First-principles data

* MgO (space group Fm-3m), interstitial O, charge -1, spin 1/2, about D3d symmetry, nucleus: Mg with 6 O at 1.85 to 2.25 Å, 1.85 Å from the atom with the most spin, mean of 6 alike: HSE (remark: this charge is never the stable one) quadrupole coupling eQVzz/h of ²⁵Mg -18.7 MHz, field-gradient asymmetry η 0.00, net spin on the atom (in its Voronoi cell) -0.003 electrons, net s spin on the atom (in its PAW sphere) -0.001 electrons, net p spin on the atom (in its PAW sphere) -0.001 electrons